At the PBE+D3(BJ) level, In4 S1 Se2 Te1 in R3m, rhombohedral (remark: without LO-TO splitting) shows a top optical phonon of 244 cm-1.

According to EAM (force field), Ta1 W2 in Fmmm, orthorhombic (+2.4% (001) biaxial strain) has an energy relative to the unstrained cell of 25.32 meV/atom and a mean in-plane stress, positive in tension of 9.791 GPa.